{"formula": "D023 ZrAl₃", "sg": "I4/mmm", "case": "(001) biaxial strain, ε = +1.5%", "xc": "TPSS", "average DOS within approximately ±0.2 eV of the Fermi level [states/eV per atom]": 0.284}
{"formula": "TaMoC₂", "sg": "R3̄m", "case": "P = 6 GPa", "xc": "DFT-PBE", "average DOS within approximately ±0.2 eV of the Fermi level [states/eV per atom]": 0.437, "⟨vF⟩ [10⁵ m/s]": 5.759}